Q: What does transition-state theory on rev-vdW-DF2//r2SCAN+rVV10 give for the reaction Ru(tmm)(CO)3 → Ru(tmm)(CO)2* + CO (Ru(tmm)(CO)3 = tricarbonyl(trimethylenemethane)ruthenium) at a full inhibitor layer of 1,3-diisopropylimidazol-2-ylidene (bound by IiPr + H* → C9H17N2*; 0.7 per nm²) on a-SiO2 with a surface OH coverage of 4.1 per nm² (1.45 nm² supercell, gas pressure 10 Pa) (remark: not checked against measurements; an unconfirmed saddle; one patch of a glass that a learned potential made; the slab has a lower form; with estimated vibrations)?
A: The log₁₀ of the net reaction rate per surface site (s⁻¹) at 150 °C, side reactions ignored is -15.5, the log₁₀ of the net reaction rate per surface site (s⁻¹) at 250 °C, side reactions ignored is -12.9 and the log₁₀ of the net reaction rate per surface site (s⁻¹) at 350 °C, side reactions ignored is -11.1.

Q: What does transition-state theory on optB88-vdW//r2SCAN+rVV10 give for the reaction C4H7O2* + H2O → nPrCOOH + OH* at a full inhibitor layer of butanoic acid (bound by nPrCOOH + OH* → C4H7O2* + H2O; 5.0 per nm²) on a-HfO2 with a surface OH coverage of 6.7 per nm² (1.19 nm² supercell, gas pressure 10 Pa) (remark: r2SCAN+rVV10 missed its lab check on layers' densities and losses; an upper limit; one patch of a glass that a learned potential made; the adsorbed product is no minimum; the loss may only thin the layer; the products lie above the transition state; the saddle covers only an earlier part of the step; the saddle may be that of another motion; the top comes before the co-reactant splits; with estimated vibrations)?
A: The log₁₀ of the net reaction rate per surface site (s⁻¹) at 150 °C, side reactions ignored is -8.7, the log₁₀ of the net reaction rate per surface site (s⁻¹) at 250 °C, side reactions ignored is -5.7, the log₁₀ of the net reaction rate per surface site (s⁻¹) at 350 °C, side reactions ignored is -3.7 and the log₁₀ of the net reaction rate per surface site (s⁻¹) at 450 °C, side reactions ignored is -2.3.